DFT results

Q: What does DFT (r2SCAN) give for MgNb₂C (space group R3m, #160)?
A: The elastic constant C13 is 61.21 GPa, the elastic constant C33 is 209.1 GPa, the elastic constant C44 is 70.61 GPa, the Poisson's ratio (Hill average) is 0.266, the longitudinal speed of sound in a polycrystal is 6.287 km/s and the transverse speed of sound in a polycrystal is 3.552 km/s.

Q: What does DFT (r2SCAN) give for Li₂Ta₂SeTe₃ (space group P3m1, #156)?
A: The elastic constant C13 is 32.63 GPa, the elastic constant C33 is 88.43 GPa, the elastic constant C44 is 33.68 GPa, the Poisson's ratio (Hill average) is 0.228, the longitudinal speed of sound in a polycrystal is 3.727 km/s and the transverse speed of sound in a polycrystal is 2.212 km/s.

Task: estimate the DFT-PBEsol result for Gd₄BiSbO₄ (space group P4/mmm, #123).
Answer: elastic constant C13 37.81 GPa, elastic constant C33 110.0 GPa, elastic constant C44 26.13 GPa, largest spin moment on one atom 6.831 μB, Poisson's ratio (Hill average) 0.286 and longitudinal speed of sound in a polycrystal 3.764 km/s

Q: What does DFT (r2SCAN) give for MgInAlTe₄ (space group I4̄, #82)?
A: The elastic constant C13 is 21.16 GPa, the elastic constant C33 is 41.27 GPa, the elastic constant C44 is 21.45 GPa, the Poisson's ratio (Hill average) is 0.261, the longitudinal speed of sound in a polycrystal is 3.209 km/s and the transverse speed of sound in a polycrystal is 1.825 km/s.

Task: estimate the DFT-PBEsol result for Sr3Fe2O4Br2 (space group I4/mmm).
Answer: elastic constant C13 18.56 GPa, elastic constant C33 20.73 GPa, elastic constant C44 22.44 GPa, largest spin moment on one atom 2.813 μB, Poisson's ratio (Hill average) 0.179 and longitudinal speed of sound in a polycrystal 3.834 km/s

Q: What does DFT (r2SCAN) give for Rb₂K₂MgP₂ (space group R3̄m, #166)?
A: The elastic constant C13 is 6.18 GPa, the elastic constant C33 is 36.79 GPa, the elastic constant C44 is 4.82 GPa, the Poisson's ratio (Hill average) is 0.301, the longitudinal speed of sound in a polycrystal is 3.497 km/s and the transverse speed of sound in a polycrystal is 1.867 km/s.

Q: What does DFT-PBEsol give for TiCuAl₂ (space group P4/mmm, #123)?
A: The elastic constant C13 is 99.93 GPa, the elastic constant C33 is 171.7 GPa, the elastic constant C44 is 111.8 GPa, the Poisson's ratio (Hill average) is 0.257, the longitudinal speed of sound in a polycrystal is 6.815 km/s and the transverse speed of sound in a polycrystal is 3.895 km/s.

Q: What does DFT-PBEsol give for HgZn5S5Se (space group P3m1)?
A: The elastic constant C13 is 46.23 GPa, the elastic constant C33 is 140.8 GPa, the elastic constant C44 is 24.06 GPa, the median energy of the optical transitions is 5.578 eV, the Poisson's ratio (Hill average) is 0.326 and the longitudinal speed of sound in a polycrystal is 4.631 km/s.

Task: estimate the DFT (r2SCAN) result for NbNi2 (space group I4/mmm).
Answer: elastic constant C13 146.1 GPa, elastic constant C33 393.2 GPa, elastic constant C44 75.39 GPa and Poisson's ratio (Hill average) 0.351

Task: estimate the DFT-PBEsol result for FeCo₃ (space group P6₃/mmc, #194).
Answer: elastic constant C13 126.0 GPa, elastic constant C33 396.9 GPa, elastic constant C44 71.88 GPa, largest spin moment on one atom 2.480 μB, Poisson's ratio (Hill average) 0.344 and longitudinal speed of sound in a polycrystal 6.022 km/s

Task: estimate the DFT-PBEsol result for CaMnAsH (space group P4/nmm, #129).
Answer: elastic constant C13 48.10 GPa, elastic constant C33 81.57 GPa, elastic constant C44 61.97 GPa, largest spin moment on one atom 1.777 μB, magnetocrystalline anisotropy (positive for an easy axis) 0.071 meV/atom and magnetocrystalline anisotropy per volume (positive for an easy axis) 0.776 MJ/m³

Q: What does rev-vdW-DF2 give for ZrTeHI (space group R3m, #160)?
A: The elastic constant C13 is 9.20 GPa, the elastic constant C33 is 38.65 GPa, the elastic constant C44 is 8.31 GPa and the Poisson's ratio (Hill average) is 0.253.

Task: estimate the DFT (r2SCAN) result for KYS₂ (space group P6₃/mmc, #194).
Answer: elastic constant C13 23.42 GPa, elastic constant C33 81.08 GPa, elastic constant C44 25.99 GPa, Poisson's ratio (Hill average) 0.237, longitudinal speed of sound in a polycrystal 5.307 km/s and transverse speed of sound in a polycrystal 3.114 km/s

Q: What does DFT-PBEsol give for UAgSi (space group P6₃/mmc, #194)?
A: The elastic constant C13 is 77.22 GPa, the elastic constant C33 is 164.2 GPa, the elastic constant C44 is 79.72 GPa, the largest spin moment on one atom is 1.891 μB, the Poisson's ratio (Hill average) is 0.311 and the longitudinal speed of sound in a polycrystal is 4.023 km/s.

Q: What does DFT-PBEsol give for VGe2 (space group I4/mmm)?
A: The elastic constant C13 is 78.37 GPa, the elastic constant C33 is 293.2 GPa, the elastic constant C44 is 152.1 GPa, the Poisson's ratio (Hill average) is 0.192, the longitudinal speed of sound in a polycrystal is 6.274 km/s and the transverse speed of sound in a polycrystal is 3.872 km/s.

Q: What does DFT-PBEsol give for YScPt₂ (space group P4/mmm, #123)?
A: The elastic constant C13 is 115.6 GPa, the elastic constant C33 is 192.0 GPa, the elastic constant C44 is 46.44 GPa, the Poisson's ratio (Hill average) is 0.363, the longitudinal speed of sound in a polycrystal is 4.062 km/s and the transverse speed of sound in a polycrystal is 1.885 km/s.

Q: What does DFT-PBEsol give for Sc₆UO₁₂ (space group R3̄, #148)?
A: The elastic constant C13 is 107.8 GPa, the elastic constant C33 is 278.5 GPa, the elastic constant C44 is 80.89 GPa, the Poisson's ratio (Hill average) is 0.318, the longitudinal speed of sound in a polycrystal is 7.027 km/s and the transverse speed of sound in a polycrystal is 3.628 km/s.

Task: estimate the DFT-PBEsol result for LaTlSeTe (space group P6̄m2, #187).
Answer: elastic constant C13 26.66 GPa, elastic constant C33 57.07 GPa, elastic constant C44 20.83 GPa, Poisson's ratio (Hill average) 0.293, longitudinal speed of sound in a polycrystal 2.951 km/s and transverse speed of sound in a polycrystal 1.597 km/s

Q: What does DFT (r2SCAN) give for MgIr₂CoC (space group P4/mmm, #123)?
A: The elastic constant C13 is 107.4 GPa, the elastic constant C33 is 310.6 GPa, the elastic constant C44 is 64.56 GPa, the largest spin moment on one atom is 1.616 μB, the Poisson's ratio (Hill average) is 0.292 and the longitudinal speed of sound in a polycrystal is 5.403 km/s.

Task: estimate the DFT (LDA) result for InAlPAs (space group P3m1, #156).
Answer: elastic constant C13 37.91 GPa, elastic constant C33 148.6 GPa, elastic constant C44 29.30 GPa, Poisson's ratio (Hill average) 0.285, Vickers hardness (empirical estimate) 5.425 GPa and longitudinal speed of sound in a polycrystal 5.231 km/s

Task: estimate the DFT-PBEsol result for SrZnOTe (space group P6₃mc, #186).
Answer: elastic constant C13 27.34 GPa, elastic constant C33 70.94 GPa, elastic constant C44 22.58 GPa, Poisson's ratio (Hill average) 0.288, longitudinal speed of sound in a polycrystal 3.981 km/s and transverse speed of sound in a polycrystal 2.173 km/s

Q: What does DFT-PBEsol give for UAsTe (space group P4/nmm, #129)?
A: The elastic constant C13 is 63.12 GPa, the elastic constant C33 is 104.5 GPa, the elastic constant C44 is 39.83 GPa, the largest spin moment on one atom is 2.018 μB, the Poisson's ratio (Hill average) is 0.298 and the longitudinal speed of sound in a polycrystal is 3.651 km/s.
Experiment gives UAsTe (I4/mmm) an ordered moment of 1.29 μB (for U, neutron diffraction).

Task: estimate the DFT-PBEsol result for Mg4ZnTe5 (space group R3m).
Answer: elastic constant C13 26.34 GPa, elastic constant C33 65.65 GPa, elastic constant C44 10.76 GPa, Poisson's ratio (Hill average) 0.347, longitudinal speed of sound in a polycrystal 3.686 km/s and transverse speed of sound in a polycrystal 1.782 km/s

Q: What does DFT (r2SCAN) give for Al2Te3 (space group I41md)?
A: The elastic constant C13 is 7.56 GPa, the elastic constant C33 is 32.24 GPa, the elastic constant C44 is 15.08 GPa, the Poisson's ratio (Hill average) is 0.238, the longitudinal speed of sound in a polycrystal is 3.074 km/s and the transverse speed of sound in a polycrystal is 1.802 km/s.